Computed values

* m-HfO2, defect pair of a hydrogen interstitial defect and an oxygen vacancy, on the O site with 3 Hf neighbours at a mean 2.08 Å, net spin 1 μB at charge +2 and 0 μB at charge +1, in a metastable form at charge +2: HISS (remark: one charge is never the lowest (negative U); the pair isn't bound at some charges; the carrier changes its orbital on the way; the host also self-traps holes; such barriers missed their lab check, and real ones can be far lower) classical hole trapping barrier from configuration-coordinate potential energy curves, defect charge +1 before capture 0.12 eV, Marcus activation energy for hole capture by the defect in charge state +1 0.09 eV